formula; symmetry; method; result
BiMnVO5; P-1; r2SCAN+U; "average Bader volume per Bi atom 19.4 Å^3; average Bader volume per Mn atom 10.0 Å^3; average Bader volume per V atom 7.6 Å^3; average Bader volume per O atom 14.6 Å^3"
orthorhombic NiZn2; Cmcm; DFT (r2SCAN); "avg. Bader charge (Ni) -0.29 e; avg. Bader charge (Zn) 0.15 e"
cubic YScRhPd; F-43m; DFT (r2SCAN); "average Bader volume per Y atom 14.2 Å^3; average Bader volume per Sc atom 11.3 Å^3; average Bader volume per Rh atom 26.0 Å^3; average Bader volume per Pd atom 24.3 Å^3"
Ba2CeZnSe5; Cmc21; r2SCAN+rVV10; "c-axis hole effective mass 0.63 m_0; a-axis hole effective mass 0.99 m_0; hole mass along the b-axis 20 m_0"
LiGaSi; F-43m; DFT (r2SCAN); incompressibility 66 GPa
tetragonal strontium hafnate; I4/mcm; DFT (r2SCAN); "avg. Bader charge (Sr) 1.62 e; avg. Bader charge (Hf) 2.68 e; avg. Bader charge (O) -1.44 e"
LaNiAsN; P4/nmm; DFT (r2SCAN); "As–N nearest-neighbor distance 1.91 Å; Ni–As nearest-neighbor distance 2.31 Å; La–N nearest-neighbor distance 2.41 Å"
orthorhombic Ti2Mo4Si5; Ibam; DFT (r2SCAN); "imaginary part of the interband dielectric function at 3 eV 18; imaginary part of the interband dielectric function at 5 eV 11"